Calculations on CdZn4Te5 (R3m) with PBEsol yield an electron band mass of 0.08 m_e.
Calculations on In2SiGeO6 (P31m) with PBEsol yield an electron band mass of 0.27 m_e.
Calculations on Ag2CS3 (P2_1/m) with HSEsol yield an electron band mass of 0.44 m_e.
Calculations on SiGeN2 (Pmn21) with HSE06 yield an electron band mass of 0.42 m_e.